First-principles data

- NaAu₂Ga₂ (C2/m, #12): r2SCAN total magnetic moment per atom 0.0 μB/atom
- PdGa₂S₄ (I4/m, #87): r2SCAN total magnetic moment per atom 0.0 μB/atom
- FeRuP₄ (P2/m, #10): r2SCAN total magnetic moment per atom 0.0 μB/atom
- La₂HgZrO₆ (Pnnm, #58): r2SCAN total magnetic moment per atom 0.0 μB/atom
- HfNBr (P4/nmm): r2SCAN+D4 total magnetic moment per atom 0.0 μB/atom
- Pt₃Ga₃Sn₄ (Im-3m, #229): r2SCAN total magnetic moment per atom 0.0 μB/atom
- HfNbSCl₇ (P-1, #2): r2SCAN+rVV10 total magnetic moment per atom 0.0 μB/atom
- Li₂CaC (R-3m, #166): r2SCAN total magnetic moment per atom 0.0 μB/atom
- Y₇Au₂Te₂ (Imm2, #44): PBE total magnetic moment per atom 0.0 μB/atom
- NH₄Se₃F (P-1, #2): r2SCAN+D4 total magnetic moment per atom 0.0 μB/atom
- Mn₄CoCuGa₂ (Pmn2₁, #31): r2SCAN total magnetic moment per atom 0.0 μB/atom
- Tl₄SI₂ (C2/m, #12): rev-vdW-DF2 total magnetic moment per atom 0.0 μB/atom